DFT results

With DFT (r2SCAN), we obtain for a (21̄1̄3) slab of TiCaO₃ (R3̄, #148) a surface energy of 0.98 J/m2.
With DFT (r2SCAN), we obtain for a (102) slab of Lu₁₀Li₁₀O₁₉ (C2, #5) a surface energy of 0.96 J/m2.
Calculations on a (111̄) slab of La₂O₅C (C2/c, #15) with DFT (r2SCAN) yield a surface energy of 0.88 J/m2.
Calculations on a (101) slab of Cr₃BO₆ (Pnma, #62) with DFT (r2SCAN) yield a surface energy of 1.74 J/m2.
Calculations on a (100) slab of Be₂V₃Si (Cmcm, #63) with DFT (r2SCAN) yield a surface energy of 3.16 J/m2.
With DFT (r2SCAN), we obtain for a (100) slab of SnZr₃ (Pm3̄m, #221) a surface energy of 1.56 J/m2.
With DFT (r2SCAN), we obtain for a (210) slab of GaCoNb₄ (P4/mcc, #124) (no spin) a surface energy of 2.63 J/m2.
With r2SCAN+rVV10, we obtain for the (301) surface of Tl2Cd5Te8 (I-4m2) (remark: perhaps lowered by a distortion) a surface energy of 0.40 J/m2.